Computed values

| Compound | Case | Method | Remark | Result |
|---|---|---|---|---|
| F_i near the a-Al2O3/a-InGaZn4O7 interface | charge-dependent bonding (+1: 1 Al + 1 Zn, -1: 2 Al), 0.1 Å within a-Al2O3 from interface 1 | TASK | one site in one model; one charge is only metastable; the glass itself may hold the carrier; includes a wider rearrangement of the stack; the defect moves or rebonds away from this site; not converged with the cell's size; the same calculation in HSE06 missed its lab check | (0/-1) charge transition level above the VBM of amorphous InGaZn4O7 -0.36 eV |
| N on O's site near the interface of amorphous HfO2 on amorphous InGaZn4O7 | 6.5 Å into the amorphous InGaZn4O7 from interface 2, at a site bonded to 1 Ga + 1 In + 2 Zn | HISS | one site in one model; a metastable level in HSE06; includes a wider rearrangement of the stack; not converged with the cell's size; the same calculation in HSE06 missed its lab check | (+1/0) charge transition level above the VBM of amorphous InGaZn4O7 2.36 eV |